Computed values

We ran r²SCAN on the La_Mo defect in intermetallic Mo3Al in Pm-3n (chemical-potential range limited by precipitation of the pure elements or by vacancies forming spontaneously, without other compounds as competing phases) (remark: not checked against measurements) and found that its dissolution energy of La from bulk La (Mo-rich) is 4.06 eV and its dissolution energy of La from bulk La (Al-rich) is 3.72 eV.